Simulation summary

Task: estimate the ωB97X-D3(BJ) result for the transition state of the gas-phase ligand exchange Rh(CH2CHCH2)3 + Al(N(CH3)2)3 → Rh(CH2CHCH2)2(N(CH3)2) + Al(CH2CHCH2)(N(CH3)2)2 (singlet channel, step 1 out of 2).
Answer: Rh–C distance (bond broken in the reaction) 2.09 Å, Mayer bond index of the Rh-C bond that the reaction cleaves 0.95, Al–N distance (bond broken in the reaction) 1.79 Å, Mayer bond index of the Al-N bond that the reaction cleaves 1.07, r_Rh–N (bond formed during the reaction) 3.90 Å and Mayer bond order (MBO) of the Rh–N bond created during the reaction 0.00